First-principles data

## ordered CdSe₀.₆Te₀.₄ (Imm2)
TPSS results
hole mass (harmonic mean over directions): 0.188 m_e

## MgZn₃SeTe₃ (Pmm2)
hybrid DFT (HSE06) results
remark: doubtful
hole mass (harmonic mean over directions): 0.411 m_e